First-principles data

## gamma-S$_{3}$O$_{9}$ (Pna2$_{1}$), (121) facet
r2SCAN+rVV10 results
surface energy σ: 0.1 J/m2

## Sc$_{2}$GaAs (Cmcm), (111) facet
r²SCAN results
surface energy σ: 1.0 J/m2

## Cd3BeTe4 (P-43m), (210) surface
r2SCAN+rVV10 results
surface energy σ: 0.5 J/m2

## K3TbF6 (P21/c), (001) surface
r²SCAN results
surface energy σ: 0.4 J/m2

## CdZnGe$_{2}$P$_{4}$ (I-4), (103) facet
r²SCAN results
remark: may be polar
surface energy σ: 0.8 J/m2

## Y$_{3}$AlN (Pm-3m), (211) facet
r²SCAN results
surface energy σ: 1.5 J/m2

## RbCuO (I4/mmm), (110) facet
r2SCAN+rVV10 results
surface energy σ: 0.3 J/m2

## normal spinel MgIn$_{2}$S$_{4}$, (100) facet
r²SCAN results
remark: may be polar
surface energy σ: 0.8 J/m2

## Zr2Ga3 (Fdd2), (151) surface
r2SCAN+rVV10 results
surface energy σ: 1.9 J/m2

## SrNi$_{2}$F$_{6}$ (P-31m), (2-1-12) facet
r²SCAN results
surface energy σ: 0.6 J/m2

## Hf$_{2}$ZnN (P6$_{3}$/mmc), (20-21) facet
r2SCAN+rVV10 results
surface energy σ: 2.1 J/m2

## BaAg$_{2}$SiS$_{4}$ (I222), (100) facet
r2SCAN+rVV10 results
remark: perhaps lowered by a distortion
surface energy σ: 0.5 J/m2

## CsCl-type CaO, (210) facet
r2SCAN+rVV10 results
remark: perhaps lowered by a distortion
surface energy σ: 0.9 J/m2
experiment: CaO (Fm-3m): mean surface energy = 1.31 J/m² (heat of solution)

## MnCo$_{3}$Ge$_{2}$ (P-3m1), (10-14) facet
r²SCAN results
surface energy σ: 1.6 J/m2

## Y3AlS6 (Pnnm), (010) surface
r²SCAN results
surface energy σ: 0.9 J/m2

## pyrochlore Mn$_{2}$Sc$_{2}$O$_{7}$, (211) facet
r²SCAN results
remark: may be polar
surface energy σ: 1.9 J/m2

## AgZn$_{2}$AlTe$_{4}$ (I-42m), (101) facet
r²SCAN results
surface energy σ: 0.4 J/m2

## Cd$_{2}$Sb$_{2}$AsCl (C2/c), (22-1) facet
r2SCAN+rVV10 results
surface energy σ: 0.5 J/m2

## TiTe$_{3}$ (P2$_{1}$/m), (10-1) facet
r2SCAN+rVV10 results
surface energy σ: 0.2 J/m2

## Pd$_{4}$Cu$_{3}$Al$_{2}$ (P-3m1), (11-20) facet
r²SCAN results
surface energy σ: 1.6 J/m2

## Cu$_{2}$InGaO$_{4}$ (P-3m1), (11-20) facet
r²SCAN results
surface energy σ: 0.9 J/m2

## double perovskite NaLa$_{2}$TaO$_{6}$, (111) facet
r²SCAN results
surface energy σ: 1.1 J/m2

## Ag$_{8}$Cd (I4/mmm), (301) facet
r²SCAN results
surface energy σ: 0.9 J/m2

## MgZr$_{8}$ (Cmcm), (331) facet
r²SCAN results
surface energy σ: 1.7 J/m2